## methylated amorphous SiO2 (a model of SiOCH), with 2.8 Si-CH3 and 1.4 OH per nm², pivalic acid adsorbed, 1.45 nm² cell
ωB97M-V//r2SCAN+rVV10 results
remark: not checked against measurements; one patch of a glass that a learned potential made; the slab may have a lower form
energy change on adsorption of the intact molecule (negative if bound): -0.92 eV